Simulation summary

1. hexagonal wurtzite GaN with compensating cation and N vacancies at sublattice site fractions of 2.08% and 2.08% respectively, Ga47N47 supercell, cell relaxed to zero stress, no domain walls: r2SCAN+rVV10 clamped-ion piezoelectric coefficient e33 -0.81 C/m², e33^int 1.57 C/m², clamped-ion elastic constant C33 438 GPa
2. AlN (wurtzite), B content 12.5% and Y content 12.5% of cation sites, zero stress, one Al36B6Y6N48 special quasirandom structure (SQS), single-domain: r2SCAN+rVV10 clamped-ion piezoelectric coefficient e33 -0.52 C/m², e33^int 2.16 C/m², clamped-ion elastic constant C33 440 GPa
3. polar orthorhombic (Pca21) HfO2 with Gd on 6.25% of the cation sites and compensating vacancies on 1.56% of the O sites, biaxially strained (0%) (001) film, one Hf30Gd2O63 special quasi-random supercell, monodomain state, direction 1 the long axis and direction 3 the polar axis, with P measured from fluorite: r2SCAN+rVV10 clamped-ion piezoelectric coefficient e33 0.58 C/m², e33^int -2.00 C/m², clamped-ion elastic constant C33 442 GPa
4. AlN (wurtzite), Zn content 8.33% and Hf content 8.33% of cation sites, (0001) monodomain film, in-plane biaxial strain +1%, a single quasi-random Al40Zn4Hf4N48 configuration: r2SCAN+rVV10 clamped-ion piezoelectric coefficient e33 -0.46 C/m², e33^int 2.43 C/m², clamped-ion elastic constant C33 425 GPa